Simulation summary

## wurtzite-structure AlN with 33.3% of its cation sites occupied by Gd, fully relaxed Al₃₂Gd₁₆N₄₈ supercell, one special quasi-random structure
HSE06 results
remark: not checked against measurements
cell parameter a: 3.357 Å
c-axis lattice parameter: 5.233 Å

## RuAl (space group Pm-3m), Li on Al's site, rich limits set by the pure elements or spontaneous vacancies, ignoring other compounds
optB86b-vdW on r2SCAN geometries results
remark: not checked against measurements
Li impurity formation energy in the Ru-rich limit, referenced to bulk Li: 1.19 eV
Li impurity formation energy in the Al-rich limit, referenced to bulk Li: 2.45 eV

## gas-phase reaction GaH2(OiPr) → GaH3 + Me2CO
ωB97M-V//PBE0-D3(BJ) results
remark: not checked against measurements
ΔH(298 K) of reaction: 110.7 kJ mol⁻¹
free energy change ΔG for the reaction at 298 K, 1 bar: 64 kJ mol⁻¹
free energy change ΔG for the reaction at 500 K, 1 bar: 33 kJ mol⁻¹
free energy change ΔG for the reaction at 700 K, 1 bar: 2 kJ mol⁻¹

## isolated neutral Rb–Sr diatomic system, lowest-lying state found, measured from the free-atom dissociation limit
scalar-relativistic r2SCAN results
remark: not checked against measurements
interatomic potential energy U(r) at r = 2.2 Å: 4.943 eV
interatomic potential energy U(r) at r = 2.4 Å: 3.053 eV
interatomic potential energy U(r) at r = 2.6 Å: 1.994 eV
interatomic potential energy U(r) at r = 2.8 Å: 1.352 eV
interatomic potential energy U(r) at r = 3 Å: 0.935 eV
interatomic potential energy U(r) at r = 3.25 Å: 0.602 eV

## substitutional Cl on the O site in amorphous In-Ga-O (In:Ga = 1:2), at an O site with original bond lengths of 1.84 and 1.88 Å (Ga–O) and 2.17 Å (In–O), E_F at the CBM, relative to ½Cl₂ and ½O₂
r²SCAN results
remark: a learned potential made the glass; not checked against measurements; one site in one model; in a larger cell the conduction band may take its electrons; includes a lasting rearrangement of the glass
energy of formation for charge state -1: 3.86 eV

## hydroxylated monoclinic HfO2(001), with 7.6 bridging OH per nm², reaction O-H* + InMe3 → O-InMe2* + CH4 (first ligand exchange), slab area 1.06 nm² per cell
transition-state theory on r2SCAN+rVV10 results
remark: this method missed its lab check on barriers
log_10 k(100 °C) for barrier crossing by the adsorbed reactant (k in s⁻¹): 7.9
log_10 k(200 °C) for barrier crossing by the adsorbed reactant (k in s⁻¹): 9.0
log_10 k(300 °C) for barrier crossing by the adsorbed reactant (k in s⁻¹): 9.7
log_10 k(400 °C) for barrier crossing by the adsorbed reactant (k in s⁻¹): 10.2

## hexagonal gallium mononitride, interstitial Ti (Tiᵢ) diffusion, path: the lowest for long-range travel within one plane, charge +3
r²SCAN results
remark: the supercell may bias an open shell's anisotropy; not checked against measurements
dE_m/dε for in-plane biaxial strain, (001) plane (ε > 0 in tension): -45 meV/%
(∂E_m/∂ε)_min over orientations, uniaxial stress along [100], tension positive: -107 meV/%
highest change in migration barrier per unit tensile strain over all orientations, uniaxial stress along [100]: 60 meV/%

## SiC (carborundum) (space group P6₃mc), 4H polytype, [101̄0] uniaxial tension, all other stress components zero
HSE06 on r2SCAN geometries results
remark: the same calculation in r2SCAN missed its lab check
ideal tensile strength (ITS) estimate at the critical strain from r2SCAN: 56.3 GPa

## Yb-substituted AlN in the layered hexagonal phase, kept flat, with Yb at 33.3% cation-site occupancy, fully relaxed Al₃₂Yb₁₆N₄₈ supercell, one special quasi-random structure
HSE06 on r2SCAN+rVV10 geometries results
remark: this method missed its lab check; 4f levels left out
calculated band gap (counting any defect levels): 2.64 eV

## aqueous reaction Hf(OH)₃-NH₂ + F⁻ (Hf–N cleavage, cluster model of an oxidized Hf nitride surface), 3 extra explicit H2O, [etchant] = 1 M, incoming ligand coordinates to the metal first
r2SCAN-D4/SMD//B3LYP-D4 results
remark: this method missed its lab check; the metal has fewer neighbors than in many solids, so may react far more easily than its film; the metal may hold too few waters; ωB97M-V's barriers on metals are below measured ones
activation free energy at 25 °C (largest rise from the reactants or any earlier minimum): 40.7 kJ mol⁻¹
log₁₀(k_TST/s⁻¹) per bond (25 °C, [etchant] = 1 M): 5.7

## InGaZnO₄ (amorphous, quench rate = 270 K/ps), O vacancy holding one H (charge 0; as H on metal; the missing O was bonded to 2 In and 2 Zn; nearest metals Zn at 1.9 Å, In at 2.0 Å, In at 2.5 Å, Zn at 2.8 Å and In at 3.5 Å)
LAK on r2SCAN geometries results
remark: not checked against measurements; a learned potential made the glass; this form is never the stable one in HSE06
standard deviation of the complete electron paramagnetic resonance line shape from hyperfine coupling to indium, gallium and hydrogen nuclei: 477.9 mT
standard deviation of the full EPR spectrum due to In, Ga and H hyperfine splittings excluding the largest-contributing nucleus: 19.1 mT
spin participation ratio (as a fraction of a cell of about 170 atoms): 0.037

## clean silicon (001) surface with a 2×1 reconstruction, reaction Si3H8(g) → SiH(SiH3)2* + H* (dissociative adsorption; SiH(SiH3)2 goes to the Ge atom and H to the Si atom) at the two atoms of one dimer (bare Si and bare Ge), periodic surface cell, 2.36 nm²
r2SCAN+rVV10 results
interatomic distance of the newly created Si-Ge bond in the reaction product: 2.39 Å
interatomic distance of the newly created H-Si bond in the reaction product: 1.49 Å

## amorphous Ga₂O₃ (a-Ga₂O₃), O atom (neighbours Ga at 1.83 Å (which has 3 O), Ga at 1.88 Å (5 O), Ga at 1.98 Å (5 O); 2.91 Å from the defect) at an O vacancy (charge +1; the missing O was bonded to 3 Ga; nearest metals Ga at 1.9 Å, Ga at 2.3 Å, Ga at 2.5 Å, Ga at 2.7 Å and Ga at 2.9 Å)
HSE06 on r2SCAN geometries results
remark: a learned potential made the glass; the structure isn't a minimum in HSE06; this form is never the stable one in HSE06
atomic s spin population ρ_s in the PAW sphere: 0.005 electrons
α minus β p-electron population in the atom's PAW sphere: 0.061 electrons

## non-crystalline As₂Se₃, reaction As-As + H2O → As-OH + H-As of one molecule with one As-As bond, at one 2.48 Å bond picked as typical, with the attacked As bonded to 2 Se and 1 As, and the leaving As to 2 Se and 1 As at angles of 87° and 88° to the bond
r2SCAN+rVV10 results
remark: barely checked against measurements; a learned potential made the glass; other bonds change too; probably about 0.2 eV too low, to judge by coupled cluster on molecules
barrier height ΔE‡ relative to the infinitely separated molecule and glass: 1.73 eV
reaction barrier measured from the molecule's most stable state beside the bond: 2.20 eV

## the reaction Ir(CO)* → Ir* + CO* on Si-terminated IrSi(011) (axes b < a < c)
harmonic transition-state theory on r2SCAN+rVV10//rev-vdW-DF2 results
remark: the same calculation in rev-vdW-DF2 missed its lab check on barriers
200 °C forward rate constant, log10(k/s⁻¹): -4.7
300 °C forward rate constant, log10(k/s⁻¹): -1.7
400 °C forward rate constant, log10(k/s⁻¹): 0.4
log10 of the reverse reaction rate per site in s⁻¹ at unit coverages and 300 °C: 8.7

## dissociative electron capture by gaseous WF₆ to give WF₅⁻ and atomic fluorine
r2SCAN-D4//ωB97X-D3(BJ) results
remark: not checked against measurements
minimum energy thermochemically required for the reaction at 0 K: 3.29 eV

## BN (boron nitride) (space group F4̄3m), complex formed by an O substitutional on N and interstitial H, charge state 0
r²SCAN results
net atomic charge from Bader analysis for one B atom 0.6 Å from the center of the defect: 2.11 e
q_Bader(N) averaged over 3 atoms 1.6 Å from the defect center: -2.20 e
q_Bader(B) averaged over 6 atoms 2.6 Å from the defect center: 2.21 e
q_Bader(N) averaged over 3 atoms 3.1 Å from the defect center: -2.19 e
net atomic charge from Bader analysis for one N atom 3.9 Å from the center of the defect: -2.20 e

## gas-phase ion-pair formation e⁻ + RuCp(SiH3)(CO) → RuCp(CO)⁺ + SiH3⁻ + e⁻
ωB97M-V//ωB97X-D3(BJ) results
remark: not checked against measurements
minimum energy thermochemically required for the reaction at 0 K: 8.41 eV

## gas-phase dissociation P(NMe2) → P + NMe2
B2GP-PLYP-D3(BJ)//ωB97X-D3(BJ) results
remark: not checked against measurements
dissociation energy at 0 K: 2.78 eV

## oxidative attack by peroxyacetic acid on the Si–H bond of SiH₃-H in aqueous medium, concerted oxidation with 3 additional explicit waters, etchant concentration 1 mol L⁻¹
PBE0-D3(BJ)/SMD//B3LYP-D4 results
remark: this method missed its lab check; the change with temperature is unreliable
log₁₀(k_TST/s⁻¹) per bond (80 °C, [etchant] = 1 M): -5.9

## amorphous In-Ga-Zn oxide (In:Ga:Zn = 4:2:3), Zn atom (bonded to 5 O; 3.99 Å from the defect) at interstitial H (charge -1; as a hydroxyl; nearest metals Ga at 2.4 Å, Zn at 2.6 Å, Zn at 2.8 Å, In at 2.9 Å and Ga at 3.0 Å)
HSE06 on r2SCAN geometries results
remark: such values missed their lab check; a learned potential made the glass; metals trap two of the electrons, and in HSE06 such forms are almost never as stable as charge +1
⁶⁷Zn C_Q: 18.6 MHz

## gas-phase dissociation MoMeF5 → MoMeF4 + F
B2GP-PLYP-D3(BJ)//ωB97X-D3(BJ) results
remark: not checked against measurements
dissociation energy at 0 K: 3.22 eV

## amorphous SiO₂ surface bearing 4.1 OH groups per nm², reaction C6H15OSi* + H* → C6H16OSi at a full inhibitor layer of (tert-butyl)(dimethylamino)dimethylsilane (bound by SiMe2(tBu)(NMe2) + H* → SiC6H15* + C2H7N; 2.1 per nm²), simulation cell cross-section 1.45 nm²
transition-state theory on optB88-vdW//r2SCAN+rVV10 results
remark: r2SCAN+rVV10 missed its lab check on layers' densities and losses; one patch of a glass that a learned potential made; the products lie above the transition state; the slab has a lower form
Arrhenius parameter E_a for the forward rate constant at 250 °C: 1.23 eV
log10 of the forward rate coefficient in s⁻¹ at 250 °C: 1.0

## diamond cubic Si (space group Fd-3m), B on Si's site next to Pt on Si's site, charge 0, spin 1/2, about C3v symmetry, nucleus: Si with 4 Si at 2.35 to 2.40 Å, 3.64 Å from the atom with the most spin, mean of 3 alike
HSE06 results
spin density integrated over the atom's Voronoi cell: 0.042 electrons
s contribution to the site's PAW-sphere spin magnetisation: 0.004 electrons
net p-electron spin within the atom's projector augmented-wave sphere: 0.018 electrons
d-orbital spin population in the atom's PAW sphere: 0.001 electrons

## free-standing Hf₀.₅Zr₀.₅O₂ slab (parent phase: monoclinic P21/c, orientation: (1̄11), cation layers: 5), hafnium and zirconium occupying alternate planes, 4 H₂O added to each face of the 44 Å² cell
r2SCAN+rVV10 results
remark: not checked against measurements; some molecules are loosely bound and turn easily; sensitive to the arrangement of H
interlayer relaxation between cation layers 1 and 2 relative to the bulk (numbered from the surface with the higher vacuum level): -0.2 %
interlayer relaxation between cation layers 2 and 3 relative to the bulk (numbered from the surface with the higher vacuum level): 0.1 %
interlayer relaxation between cation layers 3 and 4 relative to the bulk (numbered from the surface with the higher vacuum level): 0.1 %
interlayer relaxation between cation layers 4 and 5 relative to the bulk (numbered from the surface with the higher vacuum level): -0.2 %

## Cl atom transfer from adsorbed SiHCl₃ to the Si-terminated NiSi₂(111) surface, leaving SiHCl₂*
RPBE//rev-vdW-DF2 results
remark: the reactant is unbound in this method, so this means little
E_a from the adsorbed reactant: 0.87 eV

## bare W(110), O atom (in C8H10O2Ru; bonded to C, and to 2 W of the surface) of reacted tricarbonyl(2,3-dimethylbutadiene)ruthenium (split into C8H10O2Ru (on W) and CO (on W)), coverage 0.88 per nm²
r2SCAN on r2SCAN+rVV10 geometries results
remark: other products may be lower
Bader atomic charge q(O) in the electronic ground state: -1.14 e
Bader charge of O with the core hole (hole charge included): -0.76 e
ΔN_Bader of the adsorbate (core-hole state minus ground state, overestimates charge transfer): 0.81

## AlF₃* → AlF₂* + F* on Al/Co-terminated CoAl(110)
RPBE//rev-vdW-DF2 results
remark: this method puts whole depositions too far uphill
reaction energy at infinite separation of the adsorbed species: 0.60 eV

## wurtzite-structure ZnO with 33.3% of its cation sites occupied by Mg, (0001) layer biaxially strained by -1%, one Zn₃₂Mg₁₆O₄₈ quasirandom cell, no configurational averaging
LDA results
remark: not checked against measurements
c-axis longitudinal acoustic velocity with piezoelectric stiffening: 7.13 km s⁻¹

## rocksalt-structured MgO, (001) film at 0% biaxial strain, space group Fm-3m, pseudocubic axes a ≤ b
PBEsol on r2SCAN+rVV10 geometries results
remark: this method missed its lab check
electronic dielectric constant along a: 3.15
ε_∞ along b: 3.15
high-frequency dielectric constant along c: 3.15

## a-Al₂O₃ surface, F surface density 7.2 nm⁻², reaction Al* + 3 F* + 2 HI(g) → Al vacancy + AlFI2(g) + 2 HF(g) at a top Al atom (originally bonded to 2 O and 2 F), 1.11 nm^2 surface supercell
r2SCAN+rVV10 results
remark: this method missed its lab check on which materials etch; one patch of a glass that a learned potential made; the surface is metastable, as it has a lower form
net reaction energy per atom removed: 3.96 eV

## decomposition of adsorbed CHCHCHCHC to adsorbed CHCHCHC and adsorbed CH on N/Ti-terminated TiN(100)
r2SCAN+rVV10//rev-vdW-DF2 results
remark: not checked against measurements
reaction energy at infinite separation of the adsorbed species: 0.84 eV